Simulation summary

Calculations on a neutral scandium monovacancy in GaInScN3 [C2/m] (24 atoms per supercell, pure elements as reference) with LDA (remark: doubtful: it includes the strain energy of another functional's geometry) yield a formation energy of 9.13 eV.
With r²SCAN, we obtain for a neutral In vacancy in BaPt4In [F-43m] (24-atom cell, from the pure elements) a formation energy of 0.73 eV.
Calculations on a neutral tellurium monovacancy (next to 1 Cd, 1 Hg and 2 Zn) in Zn2HgCdTe4 [Amm2] (32 atoms per supercell, pure elements as reference) with r²SCAN yield a formation energy of 1.94 eV.
Calculations on neutral interstitial nitrogen in Zn8CuHf3 [Cm] (36 atoms per supercell, pure elements as reference) with r2SCAN+SOC (remark: doubtful: it includes the strain energy of another functional's geometry) yield a formation energy of -0.94 eV.
With GGA-PBEsol, we obtain for a neutral sulfur monovacancy (site 3 of 4) in Zn3CdS4 [Cm] (32 atoms per supercell, pure elements as reference) a formation energy of 3.92 eV.
With vdW-DF3-opt2, we obtain for a neutral arsenic antisite on the bismuth site in Bi2AsSe [R-3m] (28 atoms per supercell, pure elements as reference) (remark: doubtful: it includes the strain energy of another functional's geometry) a formation energy of 0.46 eV.
Calculations on a neutral tantalum antisite on the aluminum site (site 3 of 6) in Al12Nb3Ta [P2/m] (32 atoms per supercell, pure elements as reference) with r²SCAN yield a formation energy of 1.88 eV.
Calculations on a neutral tellurium monovacancy (site 4 of 6) in Zn5HgTe6 [P3m1] (36 atoms per supercell, pure elements as reference) with GGA-PBEsol yield a formation energy of 1.42 eV.
With HSE, we obtain for a neutral silver monovacancy (site 4 of 4) in In3Ag7 [P-1] (in the indium-rich limit, using a cell of 30 atoms) (remark: doubtful: it includes the strain energy of another functional's geometry) a formation energy of 0.45 eV.
Calculations on a neutral Pt vacancy (site 2 of 3) in Th3Pt4 [R-3] (28-atom cell, Th-rich) with GGA-PBEsol yield a formation energy of -0.22 eV.
With optB88-vdW, we obtain for a neutral selenium monovacancy (site 2 of 3) in WTaSSe3 [P-6m2] (36 atoms per supercell, pure elements as reference) (remark: doubtful: it includes the strain energy of another functional's geometry) a formation energy of 2.41 eV.
With PET-OMat-S (machine-learned potential), we obtain for a neutral Mg interstitial in Mg3AuN [Pm-3m] (40-atom cell, from the pure elements) a formation energy of 2.78 eV.